Calculated properties

one Al atom on a free-standing 1H-WSe2 monolayer with a top-bottom Se vacancy pair at the closest possible separation was studied in rev-vdW-DF2 on r2SCAN+rVV10 geometries (remark: not checked against measurements; assumes that the spin changes freely), where its cross-layer diffusion barrier starting at the landing site equals 1.84 eV. single Fe atom on unsupported 1H-phase MoS2 monolayer with one substitutional O at an upper-face S site was studied in rev-vdW-DF2 on r2SCAN+rVV10 geometries (remark: not checked against measurements), where its through-sheet diffusion barrier from above, starting at the landing site equals 2.54 eV and its penetration barrier from below, relative to the landing site equals 2.74 eV. Within HSE06+rVV10 on r2SCAN+rVV10 geometries, single Mo adatom on a free-standing pristine 1H-MoTe2 monolayer (remark: not checked against measurements; a trap on the path costs more to leave; assumes that the spin changes freely) is found to have a cross-layer diffusion barrier starting at the landing site of 1.02 eV. Within r2SCAN+rVV10, one Pt atom on defect-free freestanding single-layer 1T-HfS2 (remark: not checked against measurements; may not be converged) is found to have a cross-layer diffusion barrier starting at the landing site of 2.36 eV. single Ta atom on S-deficient freestanding monolayer 1H-MoS2, one S atom removed from the top surface was studied in HSE06+rVV10 on r2SCAN+rVV10 geometries (remark: not checked against measurements; from below, a trap on the path costs more to leave), where its through-sheet diffusion barrier from above, starting at the landing site equals 3.75 eV and its penetration barrier from below, relative to the landing site equals 2.03 eV. Within r2SCAN+rVV10, one hafnium atom on an unsupported 1T-ZrS2 monolayer with two sulfur vacancies, one on each side, at the closest possible distance (remark: not checked against measurements; the empty opening is metastable; assumes that the spin changes freely) is found to have a cross-layer diffusion barrier starting at the landing site of 1.65 eV. individual Au atom on a free-standing 1H-TaS2 membrane with a single-atom Ta vacancy was studied in RPBE on rev-vdW-DF2 geometries (remark: not checked against measurements; a trap on the path costs more to leave; leaving the opening costs more), where its cross-layer diffusion barrier starting at the landing site equals 0.41 eV. Within HSE06+rVV10 on r2SCAN+rVV10 geometries, Ni on free-standing pristine graphene under +6% biaxial strain (tensile) (remark: not checked against measurements) is found to have a cross-layer diffusion barrier starting at the landing site of 3.05 eV. single Cu atom on a suspended 1T-PtSe2 monolayer containing a single Pt vacancy was studied in rev-vdW-DF2 on r2SCAN+rVV10 geometries (remark: not checked against measurements; may not be converged; a trap on the path costs more to leave; from below, a trap on the path costs more to leave; leaving the opening costs more), where its penetration barrier from below, relative to the landing site equals 1.04 eV. one Sn atom on a free-standing 1H-TaS2 monolayer with a top-bottom S vacancy pair at the closest possible separation was studied in r2SCAN+rVV10 on rev-vdW-DF2 geometries (remark: not checked against measurements; noisy, as this method makes the sheet falsely magnetic), where its cross-layer diffusion barrier starting at the landing site equals 2.00 eV. Within RPBE on r2SCAN+rVV10 geometries, free-standing monolayer 1H-MoS2 with three empty S columns encircling one ring and one adsorbed Zn atom (remark: not checked against measurements; leaving the opening costs more) is found to have a cross-layer diffusion barrier starting at the landing site of 2.21 eV. Within HSE06+rVV10 on r2SCAN+rVV10 geometries, one W atom on free-standing monolayer 1H-WSe2 with a vacancy of one W and all its six Se neighbours (remark: not checked against measurements; the empty opening is metastable; leaving the opening costs more) is found to have a cross-layer diffusion barrier starting at the landing site of 0.69 eV. Within HSE06+rVV10 on r2SCAN+rVV10 geometries, one gallium atom on an unsupported 1T-PtS2 monolayer with two sulfur vacancies, one on each side, at the closest possible distance (remark: not checked against measurements; the empty opening is metastable; a trap on the path costs more to leave; leaving the opening costs more) is found to have a cross-layer diffusion barrier starting at the landing site of 0.73 eV. one Y atom on free-standing monolayer 1H-TaS2 with one Ta vacancy was studied in r2SCAN+rVV10 on rev-vdW-DF2 geometries (remark: not checked against measurements; a trap on the path costs more to leave; leaving the opening costs more; noisy, as this method makes the sheet falsely magnetic), where its cross-layer diffusion barrier starting at the landing site equals 0.10 eV. Within r2SCAN+rVV10 on rev-vdW-DF2 geometries, single Cr adatom on a free-standing pristine 1H-NbS2 monolayer (remark: not checked against measurements; assumes that the spin changes freely; noisy, as this method makes the sheet falsely magnetic) is found to have a cross-layer diffusion barrier starting at the landing site of 3.55 eV. one Sn atom on defect-free freestanding single-layer 1T-PtS2 was studied in HSE06+rVV10 on r2SCAN+rVV10 geometries (remark: not checked against measurements; a trap on the path costs more to leave), where its cross-layer diffusion barrier starting at the landing site equals 2.56 eV. Fe adatom on free-standing 1H-WSe2 monolayer with a WSe_3 vacancy cut from the upper face, one W removed with three of its Se neighbours was studied in HSE06+rVV10 on r2SCAN+rVV10 geometries (remark: not checked against measurements; the top is a crossing of two electronic states; assumes that the spin changes freely; leaving the opening costs more), where its through-sheet diffusion barrier from above, starting at the landing site equals 0.21 eV and its penetration barrier from below, relative to the landing site equals 0.10 eV. Within r2SCAN+rVV10, single Hf atom on unsupported 1H-phase MoS2 monolayer with one substitutional O at an upper-face S site (remark: not checked against measurements; from below, a trap on the path costs more to leave; assumes that the spin changes freely) is found to have a through-sheet diffusion barrier from above, starting at the landing site of 2.77 eV and a penetration barrier from below, relative to the landing site of 1.09 eV. Within r2SCAN+rVV10, Cu adatom on free-standing DV-graphene (remark: not checked against measurements; the atom falls into the opening, which then holds it; leaving the opening costs more) is found to have a cross-layer diffusion barrier starting at the landing site of 0.00 eV. one Rh atom on free-standing pristine monolayer 1H-WS2 was studied in rev-vdW-DF2 on r2SCAN+rVV10 geometries (remark: not checked against measurements), where its cross-layer diffusion barrier starting at the landing site equals 4.63 eV. one Ga atom on free-standing graphene with a six-atom hole (one ring) whose 6 rim atoms are replaced by O was studied in r2SCAN+rVV10 (remark: not checked against measurements; the atom falls into the opening, which then holds it), where its cross-layer diffusion barrier starting at the landing site equals 0.00 eV. Within rev-vdW-DF2 on r2SCAN+rVV10 geometries, one Fe adatom on free-standing monolayer h-BN with a tetravacancy (one N and its three neighbours removed) whose 6 rim atoms each hold one H (remark: not checked against measurements) is found to have a cross-layer diffusion barrier starting at the landing site of 0.67 eV. Within rev-vdW-DF2, one In atom on a free-standing 1H-TaS2 monolayer with a top-bottom S vacancy pair at the closest possible separation (remark: not checked against measurements; assumes that the spin changes freely) is found to have a cross-layer diffusion barrier starting at the landing site of 2.37 eV. Within HSE06+rVV10 on r2SCAN+rVV10 geometries, single Rh atom on suspended graphene with a one-ring pore (six C atoms removed) and O substituted at its 6 rim sites (remark: not checked against measurements) is found to have a cross-layer diffusion barrier starting at the landing site of 1.55 eV.